First-principles data

Compound; System; Method; Remark; Result
the aqueous cleavage of the Si-Ge bond of SiH(SiH3)2-GeH3 (a cluster model of SiGe) by HF2⁻; 3 further explicit waters, etchant at 1 mol/L, associative path; ωB97M-V/SMD//B3LYP-D4; this method missed its lab check; "ΔGRC relative to isolated reactants (T = 25 °C) 30.4 kJ mol⁻¹; Gibbs free energy of the first transition state (Si-F bond formation) relative to the separated reactants at 25 °C 62.9 kJ mol⁻¹; ΔGIM relative to the sum of the isolated reactants (adduct intermediate, T = 25 °C) 59.3 kJ mol⁻¹; ΔG_TS2 (Si-Ge breaking + 2 H transfers, T = 25 °C, relative to the free reactants) 111.6 kJ mol⁻¹; G(product complex) − G(separated reactants) at 25 °C -36.4 kJ mol⁻¹"
Zr-O bond breaking by acid hydrolysis (H3O⁺, aqueous) in the Zr(OH)3-OZr(OH)3 cluster model of ZrO2; extra explicit H2O: 3, etchant: 1 mol/L, reaction type: hydrolysis; ωB97M-V/C-PCM//B3LYP-D4; "this method missed its lab check; includes the metal's uptake of water; the metal may hold too few waters; forms with a further bridge, which can be much lower, were left out"; "ΔGRC relative to isolated reactants (T = 25 °C) -120.8 kJ mol⁻¹; ΔG(separated reactants → TS) at 25 °C for Zr–O rupture -29.4 kJ mol⁻¹; G(product complex) − G(separated reactants) at 25 °C -109.7 kJ mol⁻¹"
HF-promoted Si–O hydrolysis in water of Si(CH3)3-OSiH3 (a cluster model of low-k organosilicate glass); explicit solvation by 3 extra waters, 1 molar etchant, direct channel, not via an adduct; LC-ωPBE-D3(BJ)/SMD//B3LYP-D4; this method missed its lab check; "ΔGRC relative to isolated reactants (T = 25 °C) 25.8 kJ mol⁻¹; Gibbs energy of activation Δ‡G at 25 °C referenced to the separated reactants (Si–O bond making and breaking, 5 hydrogen transfers) 109.7 kJ mol⁻¹; G(product complex) − G(separated reactants) at 25 °C 42.3 kJ mol⁻¹"
wet chemical oxidation of the Si-Ge bond in SiGe (cluster model SiH(SiH3)2-GeH3) by HO2⁻ in water; 3 additional explicit water molecules, 1 M etchant, stepwise oxidation; ωB97M-V/SMD//B3LYP-D4; this method missed its lab check; "ΔGRC relative to isolated reactants (T = 25 °C) 24.8 kJ mol⁻¹; Gibbs free energy of the first transition state (Si-O bond formation) relative to the separated reactants at 25 °C 34.0 kJ mol⁻¹; ΔGIM relative to the sum of the isolated reactants (adduct intermediate, T = 25 °C) 14.4 kJ mol⁻¹; free energy of the second transition state (formation of the Ge-O bond, cleavage of the Si-Ge and O-O bonds and hydrogen transfer) with respect to the isolated reactants at 25 °C 49.9 kJ mol⁻¹; G(product complex) − G(separated reactants) at 25 °C -401.1 kJ mol⁻¹"
aqueous Si(OSiH3)(OH)2-OH + F⁻ reaction (Si–O cleavage, SiO2 cluster model); plus 3 explicit H2O, etchant conc. 1 M, proceeding associatively; ωB97M-V/SMD//B3LYP-D4; this method missed its lab check; "ΔGRC relative to isolated reactants (T = 25 °C) 9.5 kJ mol⁻¹; Gibbs free energy of the first transition state (Si-F bond formation) relative to the separated reactants at 25 °C 46.9 kJ mol⁻¹; ΔGIM relative to the sum of the isolated reactants (adduct intermediate, T = 25 °C) 23.8 kJ mol⁻¹; ΔG_TS2 (Si-O breaking + 2 H transfers, T = 25 °C, relative to the free reactants) 78.6 kJ mol⁻¹; G(product complex) − G(separated reactants) at 25 °C 24.8 kJ mol⁻¹"
oxidation of the Si–Si bond in the silicon cluster model Si(SiH3)(OH)2–SiH3 by aqueous peracetic acid; 3 additional explicit water molecules, 1 M etchant, stepwise oxidation; ωB97M-V/C-PCM//B3LYP-D4; this method missed its lab check; "ΔGRC relative to isolated reactants (T = 25 °C) 15.1 kJ mol⁻¹; first transition-state Gibbs energy referenced to infinitely separated reactants (silicon–oxygen bond formation and 3 hydrogen transfers, 25 °C) 86.0 kJ mol⁻¹; ΔGIM relative to the sum of the isolated reactants (adduct intermediate, T = 25 °C) 46.7 kJ mol⁻¹; Gibbs energy of the second transition state relative to the separated reactants (2 Si-O bonds form, Si-Si breaks and O-O breaks, 25 °C) 78.1 kJ/mol; G(product complex) − G(separated reactants) at 25 °C -534.4 kJ mol⁻¹"
the aqueous cleavage of the Si-N bond of Si(NH2)3-N(SiH3)2 (a cluster model of silicon nitride) by F⁻; 3 further explicit waters, etchant at 1 mol/L, associative path; ωB97M-V/C-PCM//B3LYP-D4; this method missed its lab check; "ΔGRC relative to isolated reactants (T = 25 °C) 34.6 kJ mol⁻¹; Gibbs free energy of the first transition state (Si-F bond formation) relative to the separated reactants at 25 °C 56.4 kJ mol⁻¹; ΔGIM relative to the sum of the isolated reactants (adduct intermediate, T = 25 °C) 49.2 kJ mol⁻¹; G_rel(TS2) at 25 °C (Si–N bond rupture, isolated reactants = 0) 86.9 kJ mol⁻¹; G(product complex) − G(separated reactants) at 25 °C 17.4 kJ mol⁻¹"
the aqueous oxidation of the Si-Si bond of Si(OH)3-SiH3 (a cluster model of silicon) by H2O2 with H3O⁺; 3 further explicit waters, etchant at 1 mol/L, its parts already together, multistep oxidation; ωB97M-V/SMD//B3LYP-D4; this method missed its lab check; "ΔGRC relative to isolated reactants (T = 25 °C) 16.2 kJ mol⁻¹; first transition-state Gibbs energy referenced to infinitely separated reactants (silicon–oxygen bond formation and 2 hydrogen transfers, 25 °C) 67.2 kJ mol⁻¹; ΔGIM relative to the sum of the isolated reactants (adduct intermediate, T = 25 °C) 61.3 kJ mol⁻¹; Gibbs free energy of TS2 (Si–O bond formation, Si–Si and O–O bond cleavage, 2 H transfers) relative to the separated reactants at 25 °C 93.0 kJ mol⁻¹; G(product complex) − G(separated reactants) at 25 °C -543.1 kJ mol⁻¹"
the aqueous oxidation of the Si-Si bond of SiH2(OH)-SiH2SiH3 (a cluster model of silicon) by peracetic acid; 3 further explicit waters, etchant at 1 mol/L, multistep oxidation; ωB97M-V/C-PCM//B3LYP-D4; this method missed its lab check; "ΔGRC relative to isolated reactants (T = 25 °C) 26.5 kJ mol⁻¹; first transition-state Gibbs energy referenced to infinitely separated reactants (silicon–oxygen bond formation and 3 hydrogen transfers, 25 °C) 81.1 kJ mol⁻¹; ΔGIM relative to the sum of the isolated reactants (adduct intermediate, T = 25 °C) 73.5 kJ mol⁻¹; Gibbs free energy of TS2 (Si–O bond formation, Si–Si and O–O bond cleavage) relative to the separated reactants at 25 °C 92.7 kJ mol⁻¹; G(product complex) − G(separated reactants) at 25 °C -511.1 kJ mol⁻¹"
reaction of F⁻(aq) with the low-k SiOCH model cluster Si(CH3)2(OH)-OSi(OH)3 that breaks the Si–O bond; explicit solvation by 3 extra waters, 1 molar etchant, direct channel, not via an adduct; ωB97M-V/SMD//B3LYP-D4; this method missed its lab check; "ΔGRC relative to isolated reactants (T = 25 °C) 5.2 kJ mol⁻¹; ΔG‡ relative to separated reactants (Si-F forming, Si-O breaking, 25 °C) 99.4 kJ mol⁻¹; G(product complex) − G(separated reactants) at 25 °C 31.8 kJ mol⁻¹"
aqueous Si-Ge scission with HF2⁻ as the etching species (Si(GeH3)3-GeH3 cluster for SiGe); plus 3 explicit H2O, etchant conc. 1 M, proceeding associatively; r2SCAN-D4/SMD//B3LYP-D4; this method missed its lab check; "ΔGRC relative to isolated reactants (T = 25 °C) 29.2 kJ mol⁻¹; first transition-state Gibbs energy referenced to infinitely separated reactants (silicon–fluorine bond formation and 2 hydrogen transfers, 25 °C) 69.4 kJ mol⁻¹; Gibbs free energy at 25 °C of adduct intermediate Int1 referenced to the infinitely separated reactants 65.1 kJ mol⁻¹; G_rel(TS2) at 25 °C (Si–Ge bond rupture, isolated reactants = 0) 104.4 kJ mol⁻¹; relative free energy of the bond-cleaved second intermediate bearing a new group on its center (25 °C, sum of isolated reactants set to zero) 94.0 kJ mol⁻¹; G(product complex) − G(separated reactants) at 25 °C -10.8 kJ mol⁻¹"
the aqueous cleavage of the Si-N bond of Si(CH3)2(NH2)-NHSiH3 (a cluster model of SiCN) by water (helped by H3PO4); 3 further explicit waters, etchant at 1 mol/L, associative path; ωB97M-V/C-PCM//B3LYP-D4; this method missed its lab check; "ΔGRC relative to isolated reactants (T = 25 °C) -7.5 kJ mol⁻¹; Gibbs free energy of the first transition state (Si-O bond formation) relative to the separated reactants at 25 °C 32.3 kJ mol⁻¹; Gibbs free energy at 25 °C of adduct intermediate Int1 referenced to the infinitely separated reactants 14.8 kJ mol⁻¹; Gibbs free energy of TS2 (2 H transfers) relative to the separated reactants at 25 °C 42.2 kJ mol⁻¹; ΔG(IM2) relative to isolated reactants (adduct, T = 25 °C) -22.3 kJ mol⁻¹; Gibbs free energy change from the isolated reactants to transition state 3 (silicon–nitrogen bond scission) at 25 °C -11.9 kJ mol⁻¹"
aqueous oxidation of the Ge-Ge bond of GeH2(GeH3)-GeH3 (a cluster model of germanium) by H2O2 with F⁻; 3 additional explicit water molecules, 1 M preassociated etchant, single-step oxidation; ωB97M-V/SMD//B3LYP-D4; this method missed its lab check; "ΔGRC relative to isolated reactants (T = 25 °C) 21.2 kJ mol⁻¹; G(product complex) − G(separated reactants) at 25 °C -318.3 kJ mol⁻¹"
Ge-Si oxidation reaction of Ge(SiH3)2(OH)-SiH3 (a molecular model of SiGe) with aqueous peroxyacetic acid; 3 additional explicit water molecules, 1 M etchant, stepwise oxidation; PBE0-D3(BJ)/SMD//B3LYP-D4; this method missed its lab check; "ΔGRC relative to isolated reactants (T = 25 °C) 13.9 kJ mol⁻¹; relative Gibbs energy of the intermediate (bond unbroken, 25 °C, separated reactants = 0) 50.8 kJ mol⁻¹; Gibbs energy of the second transition state relative to the separated reactants (Ge-O forms, Ge-Si breaks and O-O breaks, 25 °C) 59.2 kJ/mol; G(product complex) − G(separated reactants) at 25 °C -408.2 kJ mol⁻¹"
the aqueous cleavage of the Si-Ge bond of SiH(GeH3)(SiH3)-GeH3 (a cluster model of SiGe) by OH⁻; 3 further explicit waters, etchant at 1 mol/L, direct path with no adduct; LC-ωPBE-D3(BJ)/SMD//B3LYP-D4; this method missed its lab check; "ΔGRC relative to isolated reactants (T = 25 °C) 29.1 kJ mol⁻¹; free energy of activation for the first step (Si–O bond formation with Si–Ge bond scission and H transfer) measured from the separated reactants at 25 °C 74.5 kJ mol⁻¹; relative free energy of the post-cleavage intermediate carrying a new group on its center (25 °C, sum of isolated reactants set to zero) 46.3 kJ mol⁻¹; relative free energy of the second transition structure (H transfer) at 25 °C, with the sum of the isolated reactants set to zero 49.4 kJ mol⁻¹; G(product complex) − G(separated reactants) at 25 °C -32.0 kJ mol⁻¹"
B-O bond-breaking reaction in wet etching of borosilicate glass (modeled as a B(OH)F-OSi(OH)3 cluster) by aqueous HF; plus 3 explicit H2O, etchant conc. 1 M, proceeding associatively; DLPNO-CCSD(T)/CBS//B3LYP-D4 plus ωB97M-V/SMD solvation; this method missed its lab check; "ΔGRC relative to isolated reactants (T = 25 °C) 29.0 kJ mol⁻¹; ΔG_TS1 referenced to the separate reactants (B–F bond making and H transfer, T = 25 °C) 43.1 kJ mol⁻¹; Gibbs free energy at 25 °C of adduct intermediate Int1 referenced to the infinitely separated reactants -2.1 kJ mol⁻¹; ΔG(IM2) relative to isolated reactants (adduct, T = 25 °C) 13.6 kJ mol⁻¹; Gibbs free energy change from the isolated reactants to transition state 3 (boron–oxygen bond scission) at 25 °C 27.7 kJ mol⁻¹; G(product complex) − G(separated reactants) at 25 °C 10.1 kJ mol⁻¹"
Si-O bond breaking by acid hydrolysis (H3O⁺, aqueous) in the Si(OSiH3)2(OH)-OSiH3 cluster model of SiO2; plus 3 explicit H2O, etchant conc. 1 M, proceeding associatively; LC-ωPBE-D3(BJ)/SMD//B3LYP-D4; "this method missed its lab check; probably too high, as the hydronium must stay beside the bond"; "ΔGRC relative to isolated reactants (T = 25 °C) 36.0 kJ mol⁻¹; Gibbs free energy of the first transition state (Si-O bond formation) relative to the separated reactants at 25 °C 90.6 kJ mol⁻¹; Gibbs free energy at 25 °C of adduct intermediate Int1 referenced to the infinitely separated reactants 86.5 kJ mol⁻¹; ΔG(TS3, Si–O cleavage + H transfer) vs. separated reactants at 25 °C 86.4 kJ mol⁻¹; G(product complex) − G(separated reactants) at 25 °C 53.1 kJ mol⁻¹"
the aqueous cleavage of the Si-O bond of Si(OH)3-OSiH3 (a cluster model of SiO2) by HF; 2 further explicit waters, etchant at 1 mol/L, associative path; ωB97M-V/C-PCM//B3LYP-D4; this method missed its lab check; "ΔGRC relative to isolated reactants (T = 25 °C) 23.6 kJ mol⁻¹; first transition-state Gibbs energy referenced to infinitely separated reactants (silicon–fluorine bond formation and 2 hydrogen transfers, 25 °C) 72.8 kJ mol⁻¹; Gibbs free energy at 25 °C of adduct intermediate Int1 referenced to the infinitely separated reactants 61.1 kJ mol⁻¹; ΔG(IM2) relative to isolated reactants (adduct, T = 25 °C) 41.7 kJ mol⁻¹; G(product complex) − G(separated reactants) at 25 °C 17.9 kJ mol⁻¹"
wet-chemical oxidation of SiGe by aqueous H2O2 as modeled at the Si-Si bond of the Si(GeH3)(SiH3)(OH)-SiH3 cluster; 3 additional explicit water molecules, 1 M etchant, stepwise oxidation; LC-ωPBE-D3(BJ)/SMD//B3LYP-D4; this method missed its lab check; "ΔGRC relative to isolated reactants (T = 25 °C) 17.7 kJ mol⁻¹; ΔGIM relative to the sum of the isolated reactants (adduct intermediate, T = 25 °C) 84.2 kJ mol⁻¹; Gibbs free energy of TS2 (Si–O bond formation, Si–Si and O–O bond cleavage, 2 H transfers) relative to the separated reactants at 25 °C 126.4 kJ mol⁻¹; G(product complex) − G(separated reactants) at 25 °C -490.5 kJ mol⁻¹"
the aqueous cleavage of the Si-Ge bond of Si(GeH3)3-GeH3 (a cluster model of SiGe) by water; 3 further explicit waters, in pure water, direct path with no adduct; r2SCAN-D4/SMD//B3LYP-D4; this method missed its lab check; "ΔGRC relative to isolated reactants (T = 25 °C) 20.2 kJ mol⁻¹; relative free energy of the post-cleavage intermediate carrying a new group on its center (25 °C, sum of isolated reactants set to zero) 105.4 kJ mol⁻¹; Gibbs free energy of TS2 (2 H transfers) relative to the separated reactants at 25 °C 96.6 kJ mol⁻¹; G(product complex) − G(separated reactants) at 25 °C -8.5 kJ mol⁻¹"
aqueous HF + H3O⁺ etch step on SiN_x (cage cluster Si4(NH)6, Si-N bond broken at corner SiF-NH, other corners H-passivated); with 3 extra water molecules treated explicitly, 1 mol L⁻¹ preassembled etchant, via an associative pathway; ωB97M-V/C-PCM//B3LYP-D4; this method missed its lab check; "ΔGRC relative to isolated reactants (T = 25 °C) -26.6 kJ mol⁻¹; first transition-state Gibbs energy referenced to infinitely separated reactants (silicon–fluorine bond formation and 2 hydrogen transfers, 25 °C) -11.7 kJ mol⁻¹; ΔGIM relative to the sum of the isolated reactants (adduct intermediate, T = 25 °C) -95.7 kJ mol⁻¹; G(product complex) − G(separated reactants) at 25 °C -169.0 kJ mol⁻¹"
aqueous cleavage of the Si-N bond of Si(NH2)2(OH)-NHSiH3 (a cluster model of silicon nitride) by HO2⁻ (keeping its O-O bond); plus 3 explicit H2O, etchant conc. 1 M, proceeding associatively; PBE0-D3(BJ)/SMD//B3LYP-D4; this method missed its lab check; "ΔGRC relative to isolated reactants (T = 25 °C) -6.2 kJ mol⁻¹; Gibbs free energy of the first transition state (Si-O bond formation) relative to the separated reactants at 25 °C 45.2 kJ mol⁻¹; Gibbs free energy at 25 °C of adduct intermediate Int1 referenced to the infinitely separated reactants -3.0 kJ mol⁻¹; ΔG(IM2) relative to isolated reactants (adduct, T = 25 °C) 27.8 kJ mol⁻¹; Gibbs free energy change from the isolated reactants to transition state 3 (silicon–nitrogen bond scission) at 25 °C 45.6 kJ mol⁻¹; G(product complex) − G(separated reactants) at 25 °C -10.6 kJ mol⁻¹"
the aqueous cleavage of the Si-Ge bond of SiF3-GeH3 (a cluster model of SiGe) by HF; 3 further explicit waters, etchant at 1 mol/L, associative path; DLPNO-CCSD(T)/CBS//B3LYP-D4 plus ωB97M-V/SMD solvation; this method missed its lab check; "ΔGRC relative to isolated reactants (T = 25 °C) 36.5 kJ mol⁻¹; first transition-state Gibbs energy referenced to infinitely separated reactants (silicon–fluorine bond formation and 2 hydrogen transfers, 25 °C) 46.9 kJ mol⁻¹; Gibbs free energy at 25 °C of adduct intermediate Int1 referenced to the infinitely separated reactants 15.5 kJ mol⁻¹; G_rel(TS2) at 25 °C (Si–Ge bond rupture, isolated reactants = 0) 93.4 kJ mol⁻¹; relative free energy of the bond-cleaved second intermediate bearing a new group on its center (25 °C, sum of isolated reactants set to zero) 70.6 kJ mol⁻¹; Gibbs free energy of the third transition state (Si–O bond formation with 2 H transfers) relative to the separated reactants at 25 °C 80.4 kJ mol⁻¹"
cleavage of the Si–H bond in the silicon cluster model SiH(SiH3)2–H by NH3 in aqueous solution; explicit solvation by 3 extra waters, 1 molar etchant, direct channel, not via an adduct; ωB97M-V/C-PCM//B3LYP-D4; this method missed its lab check; "ΔGRC relative to isolated reactants (T = 25 °C) 36.1 kJ mol⁻¹; relative free energy of the post-cleavage intermediate carrying a new group on its center (25 °C, sum of isolated reactants set to zero) 163.7 kJ mol⁻¹; G(product complex) − G(separated reactants) at 25 °C 23.3 kJ mol⁻¹"